Computed values

Calculations on an O atom (bonded to 2 In and 1 Zn; 3.25 Å from the defect) at interstitial H (charge +1; as a hydroxyl; nearest metals Ga at 2.5 Å, In at 2.7 Å, Zn at 3.0 Å, In at 3.2 Å and Ga at 3.6 Å) in InGaZnO4 (amorphous, quench rate = 270 K/ps) with r2SCAN (remark: not checked against measurements; a learned potential made the glass; without the cell's charged background, about 0.2 eV higher per unit of positive charge; with the core hole its sign may differ) yield a ΔE_B(O 1s, initial state) with respect to the pristine-film O average of -0.02 eV and an initial-state oxygen 1s core-electron binding energy minus that of the same atom without the defect of 0.18 eV.